DFT results

When zinc-blende SiGe (at p = 4.5 GPa) is calculated with r²SCAN, the G_Hill is 67.08 GPa, the Hill-averaged Young's modulus is 165.5 GPa, the stiffness matrix element C11 is 168.7 GPa, the stiffness matrix element C12 is 70.85 GPa and the stiffness matrix element C44 is 82.86 GPa.

We ran v2-sregTM on Li2HgSnSSe3 (space group Cm) and found that its computed energy band gap is 1.25 eV.

We ran LDA on tetragonal Cu3AgCl4 (space group #121) ((001)-plane biaxial strain: -0.8%) and found that its cell volume per atom is 19.4 Å³/atom.

When tetragonal LaMnGa (space group #129) is calculated with WC (remark: not the ground state), the total magnetic moment per atom is 0.86 Bohr magnetons per atom.

We ran HISS on WB (space group I41/amd) (on the lattice of VB) and found that its density of states within about 0.2 eV of the Fermi energy is 0.199 states/eV per atom.

We ran GLLB-SC on trigonal ScAlN2 (space group #156) (uniaxial [11-20] strain of -1.5%) and found that its computed energy band gap is 5.39 eV.

When tetragonal VCuAl2 (space group #123) is calculated with LDA, the formation energy per atom is -0.27 eV per atom.

We ran r2SCAN+rVV10 on TiCo2Pt (space group P4/mmm) (remark: doubtful) and found that its formation energy per atom is -0.51 eV per atom.